compound & system & method & remark & result \\
\hline
amorphous gallium zinc oxide with an atomic Ga:Zn ratio of 5:1 & O atom (bonded to 2 Ga and 1 Zn; 2.66 Å from the defect) at an O vacancy (charge 0; the missing O was bonded to 2 Ga and 1 Zn; nearest metals Ga at 1.2 Å, Ga at 1.6 Å, Zn at 2.5 Å, Ga at 3.1 Å and Ga at 3.3 Å) & r²SCAN & such values missed their lab check; a learned potential made the glass & quadrupole coupling C_Q of ¹⁷O -2.82 MHz; field-gradient asymmetry η 0.87 \\
amorphous gallium zinc oxide with an atomic Ga:Zn ratio of 1:5 & O atom (of a hydroxyl; neighbours Zn at 2.02 Å (which has 4 O), Zn at 2.06 Å (4 O), Zn at 2.07 Å (2 O); H at 1.017 Å; 1.02 Å from the defect) at interstitial H (charge -1; as a hydroxyl; nearest metals Zn at 2.5 Å, Zn at 2.5 Å, Zn at 2.6 Å, Zn at 2.6 Å and Zn at 2.9 Å) & HSE06 on r²SCAN geometries & such values missed their lab check; a learned potential made the glass; it may ionize in a larger cell; metals trap two of the electrons, and in HSE06 such forms are almost never as stable as charge +1; includes a lasting rearrangement of the glass; the sign means little, as η is near 1 & quadrupole coupling C_Q of ¹⁷O 2.85 MHz; field-gradient asymmetry η 0.88 \\
amorphous gallium zinc oxide with an atomic Ga:Zn ratio of 2:1 & O atom (bonded to 3 Ga; 3.00 Å from the defect) at interstitial H (charge +1; as a hydroxyl; nearest metals Ga at 2.4 Å, Zn at 2.5 Å, Zn at 2.6 Å, Ga at 2.7 Å and Ga at 3.0 Å) & HSE06 on r²SCAN geometries & such values missed their lab check; a learned potential made the glass; includes a lasting rearrangement of the glass & quadrupole coupling C_Q of ¹⁷O 4.14 MHz \\
amorphous In-Ga-Zn oxide (In:Ga:Zn = 1:2:1) & O atom (bonded to 2 Ga and 1 Zn; 3.03 Å from the defect) at an O vacancy holding one H (charge +1; as H on metal; the missing O was bonded to 1 In, 1 Ga and 1 Zn; nearest metals Zn at 2.0 Å, Ga at 2.0 Å, In at 2.9 Å, Ga at 3.1 Å and Ga at 3.2 Å) & HSE06 on r²SCAN geometries & such values missed their lab check; a learned potential made the glass & quadrupole coupling C_Q of ¹⁷O 4.94 MHz \\
amorphous 1:4:1 indium-gallium-zinc oxide & O atom (bonded to 2 Ga and 1 Zn at 1.83 to 1.97 Å), sample 4, generated by quenching, no defect introduced & r²SCAN with semicore states & such values missed their lab check; a learned potential made the glass & quadrupole coupling C_Q of ¹⁷O 3.76 MHz \\
amorphous gallium zinc oxide with an atomic Ga:Zn ratio of 1:1 & O atom (neighbours Ga at 1.88 Å (which has 3 O), Ga at 1.92 Å (5 O), Zn at 1.99 Å (4 O); 1.79 Å from the defect) at an O vacancy with one H 4.0 Å away (charge -1; as H on metal; the missing O was bonded to 2 Ga and 2 Zn; the metals nearest to the vacant site are Ga at 1.3 Å, Zn at 1.8 Å, Zn at 2.1 Å, Zn at 3.2 Å and Zn at 3.4 Å) & LAK on r²SCAN geometries & such values missed their lab check; a learned potential made the glass; metals trap two of the electrons; the sign means little, as η is near 1 & quadrupole coupling C_Q of ¹⁷O 4.11 MHz; field-gradient asymmetry η 0.93 \\
amorphous 3:1:2 indium-gallium-zinc oxide & O atom (bonded to 2 In and 1 Ga; 3.48 Å from the defect) at interstitial H (charge +1; as a hydroxyl; nearest metals Zn at 2.3 Å, Zn at 2.5 Å, Zn at 2.8 Å, Ga at 3.1 Å and Zn at 3.1 Å) & LAK on r²SCAN geometries & such values missed their lab check; a learned potential made the glass & quadrupole coupling C_Q of ¹⁷O 3.08 MHz \\
amorphous Ga-Zn oxide (Ga:Zn = 1:2) & O atom (bonded to 4 Zn; 3.79 Å from the defect) at an O vacancy (charge 0; the missing O was bonded to 1 Ga and 3 Zn; nearest metals Zn at 1.7 Å, Zn at 1.8 Å, Zn at 1.9 Å, Ga at 3.0 Å and Zn at 3.2 Å) & r²SCAN & such values missed their lab check; a learned potential made the glass; includes a lasting rearrangement of the glass & quadrupole coupling C_Q of ¹⁷O 2.49 MHz; field-gradient asymmetry η 0.80 \\